| compound | symmetry | case | theory | remark | result |
|---|---|---|---|---|---|
| In3Se4 | R-3m, rhombohedral | Zr dopant on an In site (3-fold site), 1 out of 12 | rVV10 | - | density of states N(E) averaged over approximately EF ± 0.4 eV 0.271 states/eV per atom |
| Mn2TiCrTe6 | R3 | neutral Te vacancy (site 2 of 2), 30-atom cell | r2SCAN | - | density of states N(E) averaged over approximately EF ± 0.4 eV 0.457 states/eV per atom; spin polarisation in the vicinity of the Fermi level 25.96 %; cell spin magnetic moment 8.838 μ_B; largest atomic spin magnetic moment 4.327 μ_B |
| Mg3IrCu2 | P-3m1, trigonal | Ni dopant on a Cu site (site 3 of 3), 1 out of 12 | PBEsol | - | density of states N(E) averaged over approximately EF ± 0.4 eV 0.352 states/eV per atom |
| IrCoSi | P4/nmm | Ru substituting for Ir, 1 in 8 | HSE06 | doubtful: a missing or small moment may come from starting with too little spin, or none | density of states N(E) averaged over approximately EF ± 0.4 eV 0.539 states/eV per atom |
| alpha-tantalum hemicarbide | P-3m1, trigonal | Co dopant on a Ta site, 1 out of 18 | r2SCAN | - | density of states N(E) averaged over approximately EF ± 0.4 eV 0.333 states/eV per atom |
| IrPd7 | Fm-3m, cubic | neutral Ir antisite on the Pd site (next to 12 Pd), 32-atom simulation cell | r2SCAN | - | density of states N(E) averaged over approximately EF ± 0.4 eV 1.503 states/eV per atom |
| SnGe8C | Cm, monoclinic | In dopant on a Ge site (site 4 of 8), 1 out of 24 | PBEsol | - | density of states N(E) averaged over approximately EF ± 0.4 eV 0.172 states/eV per atom |
| Zr2TiMoC4 | R3m, rhombohedral | neutral C self-interstitial, 32-atom simulation cell | PBEsol | - | density of states N(E) averaged over approximately EF ± 0.4 eV 0.264 states/eV per atom |
| Hf6TiN7 | I4/mmm, tetragonal | Zr dopant on a Hf site (site 1 of 3), 16.7% Zr-doped | PBEsol | - | density of states N(E) averaged over approximately EF ± 0.4 eV 0.329 states/eV per atom |
| CaRhSi | P4/nmm, tetragonal | In dopant on a Si site, 1 out of 8 | r2SCAN | - | density of states N(E) averaged over approximately EF ± 0.4 eV 0.484 states/eV per atom |
| strontium nickelate (SrNiO3) | Pm-3m, cubic | Mg dopant on a Ni site, 1 out of 8 | HSE06 | doubtful | density of states N(E) averaged over approximately EF ± 0.4 eV 0.292 states/eV per atom; spin polarisation in the vicinity of the Fermi level 23.20 %; cell spin magnetic moment 1.84 μ_B; largest atomic spin magnetic moment 1.099 μ_B |
| Ba3LaO4 | P-1, triclinic | S dopant on an O site (next to 4 Ba and 2 La), 1 out of 16 | HSE06 | - | density of states N(E) averaged over approximately EF ± 0.4 eV 0.214 states/eV per atom |
| TiAl3-type TaPd3 | - | Ca dopant on a Pd site (site 2 of 2), 1 out of 27 | r2SCAN | - | density of states N(E) averaged over approximately EF ± 0.4 eV 0.439 states/eV per atom |
| Ir2RhAl3 | P4/mmm, tetragonal | neutral Rh-site vacancy, 24-atom simulation cell | PBEsol | - | density of states N(E) averaged over approximately EF ± 0.4 eV 0.245 states/eV per atom |
| MoPd6Zn | P4/mmm | neutral Mo vacancy, 32-atom cell | r2SCAN+SOC | - | density of states N(E) averaged over approximately EF ± 0.4 eV 0.747 states/eV per atom |
| ThSi2-type yttrium disilicide | I41/amd, tetragonal | Cd dopant on a Si site, 1 out of 20 | vdW-DF3-opt1 | - | density of states N(E) averaged over approximately EF ± 0.4 eV 0.420 states/eV per atom |
| Pt5Se9Te | P3m1 | neutral Te interstitial, 45-atom cell | HSE06+D3(BJ) | - | density of states N(E) averaged over approximately EF ± 0.4 eV 0.172 states/eV per atom |
| A15 Mo3Sn | Pm-3n | - | LDA | - | density of states N(E) averaged over approximately EF ± 0.4 eV 0.592 states/eV per atom |
| Zr3Cu4Si4 | C2/m | W substituting for Zr (12-fold site), 1 in 9 | PBEsol | - | density of states N(E) averaged over approximately EF ± 0.4 eV 0.429 states/eV per atom |
| Ta2CrRu | Fm-3m, cubic | Mn dopant on a Ru site, 1 out of 8 | HSE06 | - | density of states N(E) averaged over approximately EF ± 0.4 eV 0.178 states/eV per atom |
| La2Ni3AlGe4 | C222, orthorhombic | Si dopant on a Ge site (site 1 of 3), 1 out of 12 | v2-sregTM | - | density of states N(E) averaged over approximately EF ± 0.4 eV 0.422 states/eV per atom |
| TaMo15 | Pm-3m, cubic | neutral Mo-site vacancy (site 2 of 4), 32-atom simulation cell | PBEsol | - | density of states N(E) averaged over approximately EF ± 0.4 eV 0.616 states/eV per atom |
| Zr2CoNiPd2Ge3 | Amm2 | - | MGGAC | - | density of states N(E) averaged over approximately EF ± 0.4 eV 0.586 states/eV per atom |
| ZrTi2N | Cmmm, orthorhombic | - | LDA | - | density of states N(E) averaged over approximately EF ± 0.4 eV 0.621 states/eV per atom |